First-principles data

Q: What does r²SCAN give for Hf2MnPt (No. 123)?
A: The plasma frequency is 5.45 eV, the Fermi velocity vF (rms) is 5.00 ×10⁵ m/s, the λ × ρ0 is 9.00 ×10⁻¹⁶ Ω m², the minimum plasma frequency is 5.01 eV, the plasma frequency along the direction where it is highest is 6.23 eV and the best-axis ρλ is 7.05 ×10⁻¹⁶ Ω m².

Q: What does r²SCAN+rVV10 give for C10H14 (No. 14)?
A: The effective electron mass in the c direction is 1.0 mₑ, the conduction-band effective mass along b is 2.2 mₑ and the me* (⊥ bc) is 23 mₑ.

Q: What does r²SCAN give for Ni8Rh2Sn (No. 12)?
A: The computed energy gap including spin-orbit interaction is 0.00 eV.

Task: estimate the r²SCAN+rVV10 result for InHf4S8 (No. 166).
Answer: optical dielectric constant (real part, 633 nm) 7.6 and ε2 at 633 nm 2.0

Q: What does HSE give for BaMg2(PO4)2 (No. 148)?
A: The computed direct gap Eg^dir is 7.48 eV and the computed energy gap including spin-orbit interaction is 7.46 eV.

Task: estimate the r²SCAN result for Na2NpS3 (No. 12).
Answer: CBM effective mass 13.00 mₑ

Q: What does r²SCAN+U give for UNpO4 (No. 166)?
A: The m*_DOS (electrons) is 5.1 mₑ, the conduction band effective density of states Nc at 300 K is 2.9e+20 cm^-3, the energy of the next same-spin conduction band above the lowest conduction band is 0.08 eV, the ΔE from CBM to opposite-spin CBM is 0.89 eV, the valence-band hole effective mass is 5.4 mₑ and the DOS effective mass m*_DOS (holes) is 7.0 mₑ.

Task: estimate the r²SCAN result for PbCrPaO6 (P312).
Answer: lead electric field gradient (Vzz) 11.1 ×10²¹ V/m², asymmetry parameter η of the Pb EFG tensor 0.01, chromium electric field gradient (Vzz) -0.02 ×10²¹ V/m², asymmetry parameter η of the Cr EFG tensor 0.05, modulus of the chromium nuclear quadrupole coupling e²Qq/h 0.071 MHz and highest nuclear quadrupole resonance frequency of chromium 0.036 MHz